Computed values

solid Os(C5H4Br)(C5H5) (C5H4Br has SMILES Brc1ccc[cH-]1), molecular solid, P21/m, 2 f.u. per primitive cell, assumed isostructural with the ruthenium analogue by rev-vdW-DF2 -> average Os–C bond length 2.200 Å, minimum intermolecular Br–H distance 2.92 Å, minimum intermolecular Br–C distance 3.49 Å, minimum intermolecular C–H distance 2.85 Å, minimum intermolecular Os–C distance 4.16 Å